Computed values

Calculations on LaY3C8 (space group Immm) with r2SCAN meta-GGA yield a volume of 15 Å³ per atom.
With DFT (PBEsol), we obtain for AgRhS2 (space group R-3m) a lowest optical phonon at the zone centre (negative if imaginary) of 68.93 cm⁻¹.
Calculations on Mg₂STe (space group R3m) with DFT (PBEsol) yield an elastic constant C33 of 75.93 GPa, an elastic constant C44 of 11.39 GPa, a Poisson's ratio (Hill average) of 0.353, a longitudinal speed of sound in a polycrystal of 4.488 km/s, a transverse speed of sound in a polycrystal of 2.139 km/s and an elastic Debye temperature of 237.2 K.
Calculations on InRbS₄Y₂ (space group P6̄m2) (+1% biaxial strain in the (11-20) plane) with DFT (PBEsol) yield a lowest optical phonon at the zone centre (negative if imaginary) of 39.67 cm⁻¹, a mean electronic relative permittivity of 6.487 and a long-wavelength refractive index (mean over directions) of 2.547.
With DFT (PBEsol), we obtain for AgC₂Cu (space group C2/m) (on the lattice of AgCuO2) a mean distance to the nearest neighbour of 1.988 Å and a mean distance from the C site to its 2 nearest neighbours of 1.680 Å.
Experimentally, BeTe (zinc blende, F-43m) has a smallest direct gap of 4.1 eV (300 K, optical reflection). With HSE06 hybrid DFT, we obtain for wurtzite beryllium telluride (space group P6₃mc) a computed smallest direct gap of 3.541 eV.
With SevenNet-0 (machine-learned potential), we obtain for Ca₂F₈Si (space group C2/m) a bulk modulus of 60 GPa.
Calculations on Al₂CuLiS₄ (space group I4̄) with G0W0+BSE yield a refractive index at 589 nm with excitons of 2.416.
Calculations on TaWV2S8 (space group Pmm2) (+2.4% biaxial strain in the (010) plane) with HSEsol yield a largest spin moment on one atom of 1.499 μB.
Calculations on Na2CaSnSTe3 (space group Cm) (+3% biaxial strain in the (100) plane) with r2SCAN meta-GGA (remark: doubtful: two programs disagree under PBEsol) yield a lattice constant a of 9.084 Å.
With r2SCAN meta-GGA, we obtain for Cd₂HgSe₄Zn (space group I4̄) a hole mass (harmonic mean over directions) of 0.176 m_e, a highest zone-centre vibration of the computed cell of 201.5 cm⁻¹ and an energy of mixing from Hg3ZnSe4 and Cd3ZnSe4 in the I-42m structure of 1.774 meV/atom.
Calculations on AlGaIn₂N₄ (space group I4̄) with r2SCAN meta-GGA yield an elastic Debye temperature of 524.3 K.
Calculations on C₄SiTiW₂ (space group P3m1) (+1% biaxial strain in the (0001) plane) with BEEF-vdW yield a volume of 13 Å³ per atom.
Calculations on Cd₃Mg₂Se₅ (space group R3̄m) with DFT (PBEsol) (remark: without LO-TO splitting) yield a top optical phonon of 293 cm⁻¹.
Calculations on BiLiSr (space group P6̄m2) with r2SCAN meta-GGA yield an energy of formation of -0.9 eV per atom.
With DFT (PBEsol), we obtain for MgV2O6 (space group C2/m) (-2.4% uniaxial strain along [100]) (remark: doubtful: a label or description may not fit the structure that was computed) a static permittivity of 12.
Calculations on IrLaPdY (space group F4̄3m) with DFT (PBEsol) yield a bulk modulus of 107 GPa.
With PET-OMAD-S (machine-learned potential), we obtain for Ba₃La (space group Pmm2) a volume of 48 Å³ per atom.
With PET-OMAD-S (machine-learned potential), we obtain for H₂SSr₂ (space group P3̄m1) a bulk modulus of 41 GPa.
Calculations on potassium metaniobate (space group P4mm) (-1.5% uniaxial strain along [001]) with HSE06 hybrid DFT yield a computed band gap of 2.9 eV.
Calculations on Cl₆GeKTl (space group F4̄3m) with mTASK yield a mean electron mass of 0.80 electron masses.
With DFT (PBEsol), we obtain for La₃OSn (space group Pm3̄m) an energy of formation of -1.6 eV per atom.
Calculations on NiPtW (space group P4/nmm) with PET-OMat-S (machine-learned potential) yield an elastic constant C44 of 96.64 GPa, a Poisson's ratio (Hill average) of 0.332, a longitudinal speed of sound in a polycrystal of 4.529 km/s, a transverse speed of sound in a polycrystal of 2.272 km/s and an elastic Debye temperature of 313.2 K.
With PBEsol+SOC, we obtain for TiVSn2O8 (space group Immm) a largest spin moment on one atom of 0.958 μB and a largest orbital moment on one atom, in size of 0.034 μB.